crystal  symmetry  case  theory  remark  result
Al3Y2Si2  C2/m  -  r²SCAN  -  density of states within about 0.4 eV of the Fermi level 0.272 states/eV per atom
Rh4ZrHfMg2  P4/mmm  Ta-on-Hf substitution, site fraction 1/4  OFR2  -  density of states within about 0.4 eV of the Fermi level 0.370 states/eV per atom
HfNi2Si2  P4/nmm  Ti substituting for Hf, 1 in 8  r²SCAN  -  density of states within about 0.4 eV of the Fermi level 0.436 states/eV per atom
La2Zn2Al3  P21/m  neutral Al vacancy (9-fold site), 28-atom cell  LDA  -  density of states within about 0.4 eV of the Fermi level 0.614 states/eV per atom
Mo4W2C5Si  P3m1  Sn-on-Si substitution, site fraction 1/4  HSE  -  density of states within about 0.4 eV of the Fermi level 0.291 states/eV per atom
Ir2ZrHfCa  I-4m2  -  BEEF-vdW  -  density of states within about 0.4 eV of the Fermi level 0.642 states/eV per atom; energy of mixing from CaHf2Ir2 and CaZr2Ir2 in the I4/mmm structure 1.375 meV/atom
In3AlN3P  P3m1  -  GGA-PBEsol  -  density of states within about 0.4 eV of the Fermi level 0.094 states/eV per atom
HfVS4  P-3m1  neutral Hf-on-V antisite, 36-atom cell  LDA  doubtful: the cells may differ in a second way, such as a distortion that only some of them made, so their differences needn't come from the stated change  density of states within about 0.4 eV of the Fermi level 0.395 states/eV per atom; net spin moment of the cell 5.017 μB; largest spin moment on one atom 1.169 μB
SnNiPdZr  F-43m  Ta-on-Zr substitution, site fraction 1/8  r²SCAN+rVV10  -  density of states within about 0.4 eV of the Fermi level 0.451 states/eV per atom
SnTaS4  P2_1/m  Nb-on-Ta substitution, site fraction 1/4  GGA-PBEsol  -  density of states within about 0.4 eV of the Fermi level 0.263 states/eV per atom
SnGa2Au2  P6_3/mmc  -  TM  -  density of states within about 0.4 eV of the Fermi level 0.318 states/eV per atom
HfPd4Al3  R-3m  Ta substituting for Hf, 1 in 4  r²SCAN+rVV10  -  density of states within about 0.4 eV of the Fermi level 0.432 states/eV per atom
In2Pt8CeLa  P-4m2  -  BEEF-vdW  -  density of states within about 0.4 eV of the Fermi level 1.149 states/eV per atom
CrNbMo4W2C8  Cm  -  OFR2  -  density of states within about 0.4 eV of the Fermi level 0.328 states/eV per atom
Hf3Ir2PdZnIn2  Amm2  -  MS2  -  density of states within about 0.4 eV of the Fermi level 0.480 states/eV per atom
GaAl3Rh8Fe2Ag2  I4/mmm  -  r²SCAN  -  density of states within about 0.4 eV of the Fermi level 0.447 states/eV per atom; spin polarisation near the Fermi level -19.45 %; largest spin moment on one atom 3.391 μB